## Hf2 Mg1 Nb1 in P4/mmm, no. 123
DFT-r2SCAN results
Hf 5d electron count per atom (filled states): 3.1
centroid of the occupied Hf 5d PDOS (EF = 0): -1.36 eV
Nb 4d electron count per atom (filled states): 4.5
centroid of the occupied Nb 4d PDOS (EF = 0): -1.35 eV

## Cu1 Ni2 Sc2 in P4/mbm, no. 127
DFT-r2SCAN results
atomic volume: 15.4 Å^3/atom